Calculated properties

Formula  Space group  System  Method  Remark  Result
LaZr2F11  Ibam  p-type transport  r2SCAN with spin–orbit coupling  The holes are so heavy that they may hop rather than move in bands, which the calculation assumes  Seebeck coefficient S at T = 300 K and doping concentration 1e+18 cm⁻³ 734 μV/K; Seebeck coefficient S at T = 300 K and doping concentration 1e+19 cm⁻³ 536 μV/K; Seebeck coefficient S at T = 300 K and doping concentration 1e+20 cm⁻³ 339 μV/K; Seebeck coefficient S at T = 300 K and doping concentration 1e+21 cm⁻³ 150 μV/K
V2WO8  Cm  p-type transport  HSE06 with spin–orbit coupling  -  Seebeck coefficient S at T = 300 K and doping concentration 1e+18 cm⁻³ 644 μV/K; Seebeck coefficient S at T = 300 K and doping concentration 1e+19 cm⁻³ 446 μV/K; Seebeck coefficient S at T = 300 K and doping concentration 1e+20 cm⁻³ 250 μV/K; Seebeck coefficient S at T = 300 K and doping concentration 1e+21 cm⁻³ 93 μV/K
WS2  P-6m2  n-type carriers  r2SCAN with spin–orbit coupling  The undoped crystal's own electrons and holes change the coefficient by 10 μV/K or more up to 10¹⁸ per cm³ at 900 K, and the second set's often at heavier doping and lower temperature too. Those values hang on the gap, and on giving electrons and holes the same relaxation time. r2SCAN usually makes a gap too narrow. HSE06 gives these bands a gap of 1.59 eV  Seebeck coefficient S at T = 300 K and doping concentration 1e+18 cm⁻³ -564 μV/K; Seebeck coefficient S at T = 300 K and doping concentration 1e+19 cm⁻³ -369 μV/K; Seebeck coefficient S at T = 300 K and doping concentration 1e+20 cm⁻³ -192 μV/K; Seebeck coefficient S at T = 300 K and doping concentration 1e+21 cm⁻³ -78 μV/K
Sb16Se21S3  P-1  holes  r2SCAN with spin–orbit coupling  The undoped crystal's own electrons and holes change the coefficient by 10 μV/K or more up to 10¹⁸ per cm³ at 900 K, and the second set's often at heavier doping and lower temperature too. Those values hang on the gap, and on giving electrons and holes the same relaxation time. r2SCAN usually makes a gap too narrow  Seebeck coefficient S at T = 300 K and doping concentration 1e+18 cm⁻³ 590 μV/K; Seebeck coefficient S at T = 300 K and doping concentration 1e+19 cm⁻³ 392 μV/K; Seebeck coefficient S at T = 300 K and doping concentration 1e+20 cm⁻³ 194 μV/K; Seebeck coefficient S at T = 300 K and doping concentration 1e+21 cm⁻³ 8 μV/K
BaS3  P21212  p-type transport  HSE06 with spin–orbit coupling  -  Seebeck coefficient S at T = 300 K and doping concentration 1e+18 cm⁻³ 659 μV/K; Seebeck coefficient S at T = 300 K and doping concentration 1e+19 cm⁻³ 461 μV/K; Seebeck coefficient S at T = 300 K and doping concentration 1e+20 cm⁻³ 265 μV/K; Seebeck coefficient S at T = 300 K and doping concentration 1e+21 cm⁻³ 93 μV/K
Ca4SbPO  I4mm  p-type transport  r2SCAN with spin–orbit coupling  -  Seebeck coefficient S at T = 300 K and doping concentration 1e+18 cm⁻³ 423 μV/K; Seebeck coefficient S at T = 300 K and doping concentration 1e+19 cm⁻³ 235 μV/K; Seebeck coefficient S at T = 300 K and doping concentration 1e+20 cm⁻³ 102 μV/K; Seebeck coefficient S at T = 300 K and doping concentration 1e+21 cm⁻³ 40 μV/K
Cs2PtH6  Fm-3m  n-type carriers  r2SCAN with spin–orbit coupling  -  Seebeck coefficient S at T = 300 K and doping concentration 1e+18 cm⁻³ -597 μV/K; Seebeck coefficient S at T = 300 K and doping concentration 1e+19 cm⁻³ -400 μV/K; Seebeck coefficient S at T = 300 K and doping concentration 1e+20 cm⁻³ -210 μV/K; Seebeck coefficient S at T = 300 K and doping concentration 1e+21 cm⁻³ -70 μV/K
AlSnSe2  I4/mcm  n-type carriers  HSE06 with spin–orbit coupling  -  Seebeck coefficient S at T = 300 K and doping concentration 1e+18 cm⁻³ -3 μV/K; Seebeck coefficient S at T = 300 K and doping concentration 1e+19 cm⁻³ -3 μV/K; Seebeck coefficient S at T = 300 K and doping concentration 1e+20 cm⁻³ -2 μV/K; Seebeck coefficient S at T = 300 K and doping concentration 1e+21 cm⁻³ -2 μV/K
Ga7AlSb8  F-43m  p-type transport  HSE06 with spin–orbit coupling  -  Seebeck coefficient S at T = 300 K and doping concentration 1e+18 cm⁻³ 390 μV/K; Seebeck coefficient S at T = 300 K and doping concentration 1e+19 cm⁻³ 202 μV/K; Seebeck coefficient S at T = 300 K and doping concentration 1e+20 cm⁻³ 68 μV/K
Pt5AlP  P4/mmm  electrons  HSE06 with spin–orbit coupling  -  Seebeck coefficient S at T = 300 K and doping concentration 1e+18 cm⁻³ 0 μV/K; Seebeck coefficient S at T = 300 K and doping concentration 1e+19 cm⁻³ 0 μV/K; Seebeck coefficient S at T = 300 K and doping concentration 1e+20 cm⁻³ 0 μV/K; Seebeck coefficient S at T = 300 K and doping concentration 1e+21 cm⁻³ -3 μV/K
RbLi2(BH4)3  P6222  n-type carriers  HSE06 with spin–orbit coupling  -  Seebeck coefficient S at T = 300 K and doping concentration 1e+18 cm⁻³ -413 μV/K; Seebeck coefficient S at T = 300 K and doping concentration 1e+19 cm⁻³ -219 μV/K; Seebeck coefficient S at T = 300 K and doping concentration 1e+20 cm⁻³ -67 μV/K; Seebeck coefficient S at T = 300 K and doping concentration 1e+21 cm⁻³ -12 μV/K
ZrPdSi  Pnma  p-type transport  HSE06 with spin–orbit coupling  -  Seebeck coefficient S at T = 300 K and doping concentration 1e+18 cm⁻³ -9 μV/K; Seebeck coefficient S at T = 300 K and doping concentration 1e+19 cm⁻³ -7 μV/K; Seebeck coefficient S at T = 300 K and doping concentration 1e+20 cm⁻³ 8 μV/K; Seebeck coefficient S at T = 300 K and doping concentration 1e+21 cm⁻³ 45 μV/K
SmTe2  P4/nmm  n-type carriers  r2SCAN with spin–orbit coupling  The undoped crystal's own electrons and holes change the coefficient by 10 μV/K or more up to 10²⁰ per cm³ at 300 K, up to 10²¹ at 600 K and up to 10²¹ at 900 K, and the second set's often at heavier doping and lower temperature too. Those values, of which some even have their sign reversed, hang on the overlap, and on giving electrons and holes the same relaxation time. r2SCAN can close a real gap  Seebeck coefficient S at T = 300 K and doping concentration 1e+18 cm⁻³ 1 μV/K; Seebeck coefficient S at T = 300 K and doping concentration 1e+19 cm⁻³ 1 μV/K; Seebeck coefficient S at T = 300 K and doping concentration 1e+20 cm⁻³ 1 μV/K; Seebeck coefficient S at T = 300 K and doping concentration 1e+21 cm⁻³ 0 μV/K
ZnTe  F-43m  p-type transport  r2SCAN with spin–orbit coupling  -  Seebeck coefficient S at T = 300 K and doping concentration 1e+18 cm⁻³ 452 μV/K; Seebeck coefficient S at T = 300 K and doping concentration 1e+19 cm⁻³ 258 μV/K; Seebeck coefficient S at T = 300 K and doping concentration 1e+20 cm⁻³ 98 μV/K; Seebeck coefficient S at T = 300 K and doping concentration 1e+21 cm⁻³ 30 μV/K
BeSiAsP  I212121  holes  HSE06 with spin–orbit coupling  -  Seebeck coefficient S at T = 300 K and doping concentration 1e+18 cm⁻³ 468 μV/K; Seebeck coefficient S at T = 300 K and doping concentration 1e+19 cm⁻³ 278 μV/K; Seebeck coefficient S at T = 300 K and doping concentration 1e+20 cm⁻³ 126 μV/K; Seebeck coefficient S at T = 300 K and doping concentration 1e+21 cm⁻³ 43 μV/K
Sr3GaP3  Cmce  p-type transport  r2SCAN with spin–orbit coupling  The undoped crystal's own electrons and holes change the coefficient by 10 μV/K or more up to 10¹⁸ per cm³ at 900 K, and the second set's often at heavier doping and lower temperature too. Those values hang on the gap, and on giving electrons and holes the same relaxation time. r2SCAN usually makes a gap too narrow. HSE06 gives these bands a gap of 1.37 eV  Seebeck coefficient S at T = 300 K and doping concentration 1e+18 cm⁻³ 487 μV/K; Seebeck coefficient S at T = 300 K and doping concentration 1e+19 cm⁻³ 295 μV/K; Seebeck coefficient S at T = 300 K and doping concentration 1e+20 cm⁻³ 143 μV/K; Seebeck coefficient S at T = 300 K and doping concentration 1e+21 cm⁻³ 62 μV/K
Li3B7O12  P-1  n-type carriers  r2SCAN with spin–orbit coupling  -  Seebeck coefficient S at T = 300 K and doping concentration 1e+18 cm⁻³ -454 μV/K; Seebeck coefficient S at T = 300 K and doping concentration 1e+19 cm⁻³ -260 μV/K; Seebeck coefficient S at T = 300 K and doping concentration 1e+20 cm⁻³ -97 μV/K; Seebeck coefficient S at T = 300 K and doping concentration 1e+21 cm⁻³ -23 μV/K
AgCdGaTe3  Cm  n-type carriers  HSE06 with spin–orbit coupling  -  Seebeck coefficient S at T = 300 K and doping concentration 1e+18 cm⁻³ -199 μV/K; Seebeck coefficient S at T = 300 K and doping concentration 1e+19 cm⁻³ -70 μV/K; Seebeck coefficient S at T = 300 K and doping concentration 1e+20 cm⁻³ -61 μV/K
Cd2TeSe  P-4m2  p-type transport  r2SCAN with spin–orbit coupling  The undoped crystal's own electrons and holes change the coefficient by 10 μV/K or more up to 10¹⁸ per cm³ at 900 K, and the second set's often at heavier doping and lower temperature too. Those values hang on the gap, and on giving electrons and holes the same relaxation time. r2SCAN usually makes a gap too narrow. HSE06 gives these bands a gap of 1.11 eV  Seebeck coefficient S at T = 300 K and doping concentration 1e+18 cm⁻³ 430 μV/K; Seebeck coefficient S at T = 300 K and doping concentration 1e+19 cm⁻³ 251 μV/K; Seebeck coefficient S at T = 300 K and doping concentration 1e+20 cm⁻³ 120 μV/K; Seebeck coefficient S at T = 300 K and doping concentration 1e+21 cm⁻³ 36 μV/K
antiperovskite Sr3SnO  -  p-type transport  r2SCAN with spin–orbit coupling  The undoped crystal's own electrons and holes change the coefficient by 10 μV/K or more up to 10¹⁹ per cm³ at 300 K, up to 10¹⁹ at 600 K and up to 10²⁰ at 900 K, and the second set's often at heavier doping and lower temperature too. Those values hang on the gap, and on giving electrons and holes the same relaxation time. r2SCAN usually makes a gap too narrow. HSE06 gives these bands no gap  Seebeck coefficient S at T = 300 K and doping concentration 1e+18 cm⁻³ 24 μV/K; Seebeck coefficient S at T = 300 K and doping concentration 1e+19 cm⁻³ 103 μV/K; Seebeck coefficient S at T = 300 K and doping concentration 1e+20 cm⁻³ 43 μV/K
Ba2TiSe2S2  I4/mmm  p-type transport  r2SCAN with spin–orbit coupling  The undoped crystal's own electrons and holes change the coefficient by 10 μV/K or more up to 10²⁰ per cm³ at 300 K, up to 10²⁰ at 600 K and up to 10²¹ at 900 K, and the second set's often at heavier doping and lower temperature too. Those values, of which some even have their sign reversed, hang on the gap, and on giving electrons and holes the same relaxation time. r2SCAN can close a real gap. HSE06 gives these bands a gap of 0.36 eV  Seebeck coefficient S at T = 300 K and doping concentration 1e+18 cm⁻³ -65 μV/K; Seebeck coefficient S at T = 300 K and doping concentration 1e+19 cm⁻³ -37 μV/K; Seebeck coefficient S at T = 300 K and doping concentration 1e+20 cm⁻³ 98 μV/K; Seebeck coefficient S at T = 300 K and doping concentration 1e+21 cm⁻³ 78 μV/K
SnSO4  Pnma  electrons  r2SCAN with spin–orbit coupling  -  Seebeck coefficient S at T = 300 K and doping concentration 1e+18 cm⁻³ -554 μV/K; Seebeck coefficient S at T = 300 K and doping concentration 1e+19 cm⁻³ -357 μV/K; Seebeck coefficient S at T = 300 K and doping concentration 1e+20 cm⁻³ -172 μV/K; Seebeck coefficient S at T = 300 K and doping concentration 1e+21 cm⁻³ -62 μV/K
In4As3P  Pmm2  electrons  HSE06 with spin–orbit coupling  -  Seebeck coefficient S at T = 300 K and doping concentration 1e+18 cm⁻³ -120 μV/K; Seebeck coefficient S at T = 300 K and doping concentration 1e+19 cm⁻³ -38 μV/K
antifluorite Li2Te  Fm-3m  electrons  r2SCAN with spin–orbit coupling  -  Seebeck coefficient S at T = 300 K and doping concentration 1e+18 cm⁻³ -460 μV/K; Seebeck coefficient S at T = 300 K and doping concentration 1e+19 cm⁻³ -266 μV/K; Seebeck coefficient S at T = 300 K and doping concentration 1e+20 cm⁻³ -100 μV/K; Seebeck coefficient S at T = 300 K and doping concentration 1e+21 cm⁻³ -24 μV/K